{"compound": "C12H11ClN2O", "space_group": "P21, #4", "method": "r2SCAN+rVV10", "single-crystal elastic constant C46 [GPa]": 3.4}
{"compound": "CrVSe3 (chromium vanadium selenide)", "space_group": "P21/m, #11", "method": "DFT-r2SCAN", "single-crystal elastic constant C11 [GPa]": 99.2, "single-crystal elastic constant C12 [GPa]": 33.1, "single-crystal elastic constant C13 [GPa]": 33.3, "single-crystal elastic constant C22 [GPa]": 136, "single-crystal elastic constant C23 [GPa]": 39.4, "single-crystal elastic constant C33 [GPa]": 97.7}
{"compound": "Ca2BiFeO6", "space_group": "C2/m", "method": "r2SCAN+U", "single-crystal elastic constant C44 [GPa]": 70.1, "single-crystal elastic constant C55 [GPa]": 77.6, "single-crystal elastic constant C66 [GPa]": 45.0, "single-crystal elastic constant C15 [GPa]": -6.3, "single-crystal elastic constant C25 [GPa]": -8.7, "single-crystal elastic constant C35 [GPa]": -22.4}
{"compound": "Fe-Ni compound Fe7Ni", "space_group": "I4/mmm, #139", "method": "DFT-r2SCAN", "single-crystal elastic constant C11 [GPa]": 323, "single-crystal elastic constant C12 [GPa]": 97.0, "single-crystal elastic constant C13 [GPa]": 149, "single-crystal elastic constant C33 [GPa]": 261, "single-crystal elastic constant C44 [GPa]": 118, "single-crystal elastic constant C66 [GPa]": 57.3}
{"compound": "CuIn2PS2", "space_group": "I-4m2", "method": "DFT-r2SCAN", "single-crystal elastic constant C11 [GPa]": 123, "single-crystal elastic constant C12 [GPa]": 34.7, "single-crystal elastic constant C13 [GPa]": 58.6, "single-crystal elastic constant C33 [GPa]": 91.0, "single-crystal elastic constant C44 [GPa]": 38.4, "single-crystal elastic constant C66 [GPa]": 17.4}
{"compound": "Sr2CaMoO6 (strontium calcium molybdenum oxide)", "space_group": "C2/m, #12", "method": "DFT-r2SCAN", "single-crystal elastic constant C44 [GPa]": 48.6, "single-crystal elastic constant C55 [GPa]": 69.9, "single-crystal elastic constant C66 [GPa]": 32.1, "single-crystal elastic constant C15 [GPa]": 5.1, "single-crystal elastic constant C25 [GPa]": -12.8, "single-crystal elastic constant C35 [GPa]": -22.9}
{"compound": "Sr-Ga-Al compound Sr8GaAl2", "space_group": "C2/m, #12", "method": "DFT-r2SCAN", "single-crystal elastic constant C11 [GPa]": 32.4, "single-crystal elastic constant C12 [GPa]": 12.1, "single-crystal elastic constant C13 [GPa]": 9.5, "single-crystal elastic constant C22 [GPa]": 43.6, "single-crystal elastic constant C23 [GPa]": 13.4, "single-crystal elastic constant C33 [GPa]": 36.3}
{"compound": "InSeO4H", "space_group": "P-1, #2", "method": "DFT-r2SCAN", "single-crystal elastic constant C45 [GPa]": 1.3, "single-crystal elastic constant C46 [GPa]": 2.3, "single-crystal elastic constant C56 [GPa]": -4.5}
{"compound": "Ba-Bi compound Ba3Bi", "space_group": "P21/m, #11", "method": "r2SCAN+rVV10", "single-crystal elastic constant C46 [GPa]": 0.4}
{"compound": "Sr4BiNTe", "space_group": "I4mm", "method": "r2SCAN+rVV10", "single-crystal elastic constant C11 [GPa]": 82.8, "single-crystal elastic constant C12 [GPa]": 14.4, "single-crystal elastic constant C13 [GPa]": 28.1, "single-crystal elastic constant C33 [GPa]": 69.5, "single-crystal elastic constant C44 [GPa]": 20.3, "single-crystal elastic constant C66 [GPa]": 31.5}
{"compound": "SrCo2As2 (strontium cobalt arsenide)", "space_group": "I4/mmm, #139", "method": "DFT-r2SCAN", "single-crystal elastic constant C11 [GPa]": 158, "single-crystal elastic constant C12 [GPa]": 25.7, "single-crystal elastic constant C13 [GPa]": 57.2, "single-crystal elastic constant C33 [GPa]": 87.5, "single-crystal elastic constant C44 [GPa]": 40.0, "single-crystal elastic constant C66 [GPa]": 54.3}
{"compound": "HgZnSn2Sb4 (mercury zinc tin antimonide)", "space_group": "I-4, #82", "method": "r2SCAN+rVV10", "single-crystal elastic constant C11 [GPa]": 68.1, "single-crystal elastic constant C12 [GPa]": 38.1, "single-crystal elastic constant C13 [GPa]": 37.6, "single-crystal elastic constant C33 [GPa]": 68.2, "single-crystal elastic constant C44 [GPa]": 31.1, "single-crystal elastic constant C66 [GPa]": 31.1}